First-principles data

an antiparallel bilayer of GaSe-type InS sliding from AbbA BaaB to AbbA CbbC stacking, sites lettered from the bottom, anions in capitals
functional: DFT-LDA
remark: not checked against measurements; the LDA lacks long-range dispersion
interlayer binding energy (in AbbA CbbC stacking): 9.55 meV/Å²

free-standing 2H-MoS2 ML with Y at one Mo site and an H atom adsorbed beside it
functional: r2SCAN+rVV10
remark: the same atoms are lower as another defect; a lower bound, as the guest's own compounds aren't counted; not checked against measurements
energy to form the neutral defect at the Mo-rich limit, taking Y from its hcp phase and H from gaseous H2: 1.00 eV
energy to form the neutral defect at the S-rich limit, taking Y from its hcp phase and H from gaseous H2: -1.78 eV

the reaction Al(CH3)2Cl* → Al(CH3)Cl* + CH3* on Al/Sc-terminated Al3Sc(111) precovered with 16.4 Al per nm², 1.16 nm² cell
functional: r2SCAN+rVV10//rev-vdW-DF2
remark: the same calculation in rev-vdW-DF2 missed its lab check on clean surfaces' barriers; the surface itself rearranges; an adsorbed state may be short-lived; the saddle has no imaginary mode on a rigid slab
reaction barrier measured from the adsorbed reactant: 0.30 eV

substrate-free HfO2 film 6 cation layers thick, cut parallel to the (-111) plane of the monoclinic P21/c crystal, 1 Hf of the second cation layer replaced by Ca, with 1 O vacancy, per 44 Å² cell, no adsorbates
functional: LDA on r2SCAN+rVV10 geometries
remark: the same calculation in r2SCAN+rVV10 missed its lab check; includes a move of the O vacancy to the surface
ΔE_seg(Ca) relative to the middle of the film, < 0 if favorable: -1.086 eV per Ca